LDA gives BaSrI2Cl2 (R3m) (remark: doubtful: it includes the strain energy of another functional's geometry) an energy of mixing from BaSrCl4 and BaSrI4 in the R-3m structure of 86.94 meV/atom.